Within PET-OMAD-S+D3(BJ) (machine-learned potential), Sn3GeSi2N8 (Pm) (+3% biaxial strain in the (001) plane) is found to have a V/N of 13.5 Å³/atom.

Within MACE-MPA-0 (machine-learned potential), CaAgO₂ (Cmme) (ε_[001] = +1.2%, uniaxial) is found to have a V/N of 13.9 Å³/atom.